Computed values

With r2SCAN+rVV10, we obtain for a freestanding (010)-oriented Hf0.5Zr0.5O2 thin film 2 cation layers thick, cut from the ferroelectric orthorhombic Pca2_1 phase (polar axis ∥ c, Hf–Zr alternating planes, relaxed in-plane lattice, as-cut surface areas, bare) (remark: not checked against measurements; the film left that phase as it relaxed, and what it became depends on the search) an excess energy per surface area (mean of both faces, relative to the crystal) of 1.019 J/m² and an energy relative to the bulk monoclinic (P21/c) phase of 883.2 meV per cation.